formula	system	method	remark	EB, positive when bound, relative to interstitial H 3.9 Å deep in amorphous SiO2, EF = E_VBM of amorphous HfO2 [eV]
O vacancy with added H near the amorphous HfO2/amorphous SiO2 interface (model 2)	0.3 Å from interface 1 on the amorphous HfO2 side	HSE	one site in one model; a lower structure may be missing; the passivant doesn't stay bonded at the defect; an unsure charge correction; not checked against measurements	-0.08